Q: What does r2SCAN+rVV10 give for ZrO2:Y,Nb (3.12 and 3.12 cat%, respectively) in the monoclinic P21/c phase (zero stress, one Zr30YNbO64 special quasirandom structure (SQS))?
A: The effective coordination number of oxygen is 3.4 and the average first-shell bond length of O is 2.141 Å.

Task: estimate the DFT-r2SCAN result for the oxygen–oxygen complex (O_i–O_i) in alpha-quartz silicon(IV) oxide in P3_221 (charge -2, atom: O with 2 Si at 1.58 to 1.75 Å, 2.4 Å from the defect).
Answer: ground-state Bader charge of O -1.59 e and Bader charge difference Δq of O (defective minus pristine crystal) 0.03 e

Task: estimate the DFT-PBEsol result for the (5 5 -1) surface of ruthenium monoaluminide in Pm-3m (unreconstructed stepped surface with (110) terraces, edge termination ranked second in stability by PBEsol at midpoint chemical potentials, minimum coordination number 7 (on Ru), Al-deficient by 0.5 atoms per period vs. bulk and terraces) (remark: not checked against measurements).
Answer: E_surf (chemical potentials midway between the pure elements' limits) 2.92 J/m^2

Q: What does ωB97X-D3(BJ) give for gaseous nOctSH⁺ (doublet, cation of: 1-octanethiol)?
A: The net Hirshfeld charge on the CH3 fragment is 0.04 e, the lowest net Hirshfeld charge on any CH2 fragment is -0.01 e, the most positive stockholder (Hirshfeld) charge on a single CH2 moiety is 0.14 e, the net Hirshfeld charge on the SH fragment is 0.45 e, the Hirshfeld spin population of the CH3 fragment is 0.00 and the minimum Hirshfeld spin population on a single CH2 group is 0.00.